At the ωB97M-V/SMD//B3LYP-D4 level, the aqueous cleavage of the Si-O bond of SiF2-O in the ring SiF2O(SiH2O)2 (a cluster model of strained SiO2) by water (neat H₂O, associative path, 3 added explicit H₂O) (remark: this method missed its lab check) shows a ΔE‡_elec(gas) contribution to ΔG‡ (25 °C) of 71.4 kJ/mol, a continuum solvation contribution to the Gibbs energy of activation at 25 °C of -76.2 kJ/mol, a ZPE contribution to ΔG‡ at 25 °C of -3.3 kJ/mol, a thermal contribution to the activation enthalpy (excluding zero-point energy) at 25 °C of -0.7 kJ/mol and a contribution of the entropy of activation to ΔG‡ at 25 °C (−TΔS‡) of 45.2 kJ/mol.
At the scalar-relativistic LDA level, a neutral V atom interacting with a neutral Pb atom in vacuum (classical trajectories on the repulsive branch of the lowest potential curve found, at the stated c.m. energy) (remark: not checked against measurements) shows a transport cross section at 100 eV of 4.83 Å², a transport cross section at 300 eV of 2.99 Å², a transport cross section at 1000 eV of 1.63 Å² and a transport cross section at 3000 eV of 0.879 Å².
According to r2SCAN ΔSCF on r2SCAN+rVV10 geometries, a surface W atom (bonded to 10 W, and to O of the adsorbate; level with the adsorbate-free surface's top heavy atom; one of 2 alike) beside intact adsorbed acetone on bare W(110) (coverage 0.88 per nm²) (remark: its lab check passed, but had no case like this) has a BE(W 4f7/2) relative to the Fermi edge with single-line experimental calibration of 31.33 eV, a tungsten 4f7/2 core-electron binding energy shift (ΔCEBE) from the same level in the substrate of -0.06 eV, a ΔBE_initial(W 4f7/2) vs. substrate peak of 0.09 eV and a W 4f7/2 XPS shift due to final-state effects, measured from the substrate's own peak of -0.15 eV.
At the RPBE//r2SCAN+rVV10 level, the reaction Si2H6(g) → SiH3* + SiH3* (dissociative adsorption; the two halves go to facing atoms of two dimer rows) at whichever two nearby dimer atoms give the lowest path (bare Si and bare Si) on clean Si(001)-2×1, calculated in a cell of four dimers (1.18 nm² cell) (remark: not checked against measurements) shows an adsorption energy before reaction (negative if bound) of 0.14 eV and a reaction energy for the lowest-energy site found, from separated reactants to product of -1.77 eV.
At the PBEsol on HSE06 geometries level, an O dopant on a N site paired with a vacancy on the Ga sublattice (ON–VGa) in wurtzite GaN (space group P63mc, hexagonal) (charge 0, spin 1, about Cs symmetry, nucleus: Ga with 4 N at 1.93 to 1.94 Å, 1.93 Å from the atom with the most spin, mean of 2 alike) (remark: the ground state is unsure; the isotropic part lacks core polarization) shows a Fermi contact term for ⁶⁹Ga of -39.2 MHz and a b(⁶⁹Ga) (axial hf term, A∥ = a + 2b) of 1.80 MHz.
At the r2SCAN level, the β-Sn (212) twin GB (remark: not checked against measurements) shows a work of separation of the perfect crystal along the grain boundary planes of 0.99 J/m^2.
According to transition-state theory on ωB97M(2)//PBE0-D3(BJ) with Lindemann falloff, the gas-phase reaction Al(N(CH3)2)2(MeCp) → AlH(N(CH3)2)(MeCp) + CH3NCH2 (remark: the same calculation in ωB97M-V missed its lab check on main-group rates) has a base-10 logarithm of the reaction rate constant in s⁻¹ at 300 °C in N2 at 100 Pa of -3.5.
At the CCSD(T)//ωB97X-D3(BJ) level, the gas-phase dissociative electron attachment e⁻ + Mo(O)Et → MoEt + O⁻ (remark: not checked against measurements; some of this molecule's thresholds have a large triples correction) shows a thermochemical threshold E_th(0 K) of 4.82 eV.
At the rev-vdW-DF2 level, the band of the C-H stretch of CH3 bonded to N (the lower in wavenumber of 2 such; 2 modes per cell) at the reacting site before the step NMe2* + H* → HNMe2 (earlier: HNMe2 dissociates at a bond to H) on bare Ru(0001) surface (in-plane cell area of 1.0 nm²) (remark: not checked against measurements) shows an I_IR per cell (E ⊥ surface) of 14 km/mol.
According to rev-vdW-DF2, an adlayer of NO on Al-terminated θ-CuAl2(001) (1.46 nm² cell) (remark: the surface itself rearranges) has a Φ at 5.5 adsorbates per nm² of 5.29 eV, a mean net charge per adsorbate from Bader analysis, coverage 5.5 per nm² of -2.49 e, a Φ at 6.8 adsorbates per nm² of 5.14 eV and a mean net charge per adsorbate from Bader analysis, coverage 6.8 per nm² of -2.48 e.
At the rev-vdW-DF2 level, the band of the torsion of NH3 bonded to Al (mixed with the motion of the slab's own bonds; one mode per cell) on AlN(0001), with NH2 on three in four of the top Al atoms and NH3 on the rest (1.0 nm² cell) (remark: the slab has an unscreened polarization field) shows a harmonic vibrational frequency of 546 cm⁻¹.
At the optB88-vdW//rev-vdW-DF2 level, the reaction Al(N(CH3)2)2(CH3)* → Al(N(CH3)2)(CH3)* + N(CH3)2* on Al-terminated Al3Ti(110) (remark: the same calculation in rev-vdW-DF2 missed its lab check) shows an E_a from the adsorbed reactant of 0.80 eV and an E_TS − E(gas-phase reactant) of -1.84 eV.
According to r2SCAN+rVV10, polar orthorhombic (Pca21) Hf0.75Zr0.25O2 with uncompensated vacancies on 3.12% of the O sites (stress-free, one quasi-random Hf24Zr8O62 cell, uniform polarization reversal through the tetragonal structure) has a mean anion–cation relative displacement of 0.604 Å and an anion effective charge Z_eff averaged over its displacement of -1.95 e.
At the rev-vdW-DF2 level, the reaction Rh(hfac)(CO)2(g) + 1/2 BH3(g) → Rh(s) + 1/2 BH2OC(CF3)(CHC(CF3)(O))(g) + 1/2 Hhfac(g) + 2 CO(g) (Hhfac: hexafluoroacetylacetone (enol), hfac: hexafluoroacetylacetonate) (remark: this method missed its lab check, putting depositions too far uphill) shows a reaction energy from total electronic energies of 0.38 eV, a reaction free energy at 200 °C with each gas at 1 bar of -0.71 eV, a reaction free energy at 300 °C with each gas at 1 bar of -0.92 eV and a reaction free energy at 400 °C with each gas at 1 bar of -1.13 eV.
According to r2SCAN-D4//ωB97X-D3(BJ), the reaction H2Se(g) + e⁻ → SeH(g) + H⁻(g) (remark: not checked against measurements) has a thermochemical threshold E_th(0 K) of 2.60 eV.
At the r2SCAN level, SiGe (F-43m) with B on 1.56% of the Ge sites (3.7×10²⁰ cm⁻³) (ordered alloy, periodic array of neutral dopants, at the undoped r2SCAN lattice, no spin-orbit coupling) (remark: the same calculation in HSE06 missed its lab check) shows a calculated doping-induced band gap change between the host-like band edges of -0.009 eV.
According to RPBE, an Ag dopant on a Ti site (AgTi) in C54 TiSi2 (space group Fddd, orthorhombic) (remark: not checked against measurements) has a lowest eigenvalue of the elastic dipole tensor (positive for lattice expansion) of 1.4 eV, a middle principal value of the elastic dipole tensor P_ij (positive = expands the crystal) of 5.6 eV and a largest principal value of the elastic dipole tensor (positive for lattice expansion) of 5.8 eV.
According to B2GP-PLYP-D3(BJ)//ωB97X-D3(BJ), the gas-phase ion-pair formation e⁻ + InBr3(CO) → InBr2(CO)⁺ + Br⁻ + e⁻ (remark: not checked against measurements) has a thermochemical threshold E_th(0 K) of 7.46 eV.
At the scalar-relativistic r2SCAN level, an isolated pair of neutral Se and Os atoms (lowest electronic state found, spin-unrestricted) shows a twice the total spin projection (2S_z) at 1.4 Å of 0.00, a twice the total spin projection (2S_z) at 1.5 Å of 0.00, a twice the total spin projection (2S_z) at 1.6 Å of 0.00, a twice the total spin projection (2S_z) at 1.8 Å of 2 and a twice the total spin projection (2S_z) at 2 Å of 4.
At the r2SCAN+rVV10//rev-vdW-DF2 level, the reaction SiOH* → OH* + Si* on Si-terminated tetragonal MoSi2(112) (remark: the same calculation in rev-vdW-DF2 missed its lab check; the surface itself rearranges) shows an E_a from the adsorbed reactant of 0.81 eV.
At the r2SCAN+rVV10 on rescaled r2SCAN geometries level, the bound N–vacancy pair, with the vacancy on the Si site, in Ni3Si (space group Pm-3m, cubic) (remark: not checked against measurements) shows a log₁₀ c_v for 50% N trapping at 100 °C (c_v in vacancies per host atom) of -17.4, a log₁₀ c_v for 50% N trapping at 400 °C (c_v in vacancies per host atom) of -10.3 and a log₁₀ c_v for 50% N trapping at 800 °C (c_v in vacancies per host atom) of -7.1.
According to B2GP-PLYP-D3(BJ)//ωB97X-D3(BJ), e + OsO2Cl → O + OsOCl+ + 2e (dissociative ionization, gas phase) (remark: not checked against measurements; a ground state's spin is unsure) has a thermochemical threshold E_th(0 K) of 15.55 eV.
At the ωB97M-V//ωB97X-D3(BJ) level, the gas-phase ion-pair formation e⁻ + CpH → Cp⁺ + H⁻ + e⁻ (parent molecule: cyclopentadiene) (remark: not checked against measurements) shows a thermochemical threshold E_th(0 K) of 10.99 eV.
At the r2SCAN ΔSCF on r2SCAN+rVV10 geometries level, an O atom (in a molecule with no bond to the surface; bonded to C; accepting 2 H bonds from O) of intact adsorbed acetylacetone (enol) on α-cristobalite SiO2(101) with 4.9 single silanols per nm² (coverage 0.61 per nm²) (remark: its lab check passed, but had no case like this) shows an O 1s binding energy (referenced to the vacuum level of the adsorbate-free surface, calibrated to one measured line) of 537.83 eV, an oxygen 1s core-electron binding energy shift (ΔCEBE) from the same level in the substrate of -0.14 eV, a ΔBE_initial(O 1s) vs. substrate peak of 0.35 eV and an O 1s XPS shift due to final-state effects, measured from the substrate's own peak of -0.49 eV.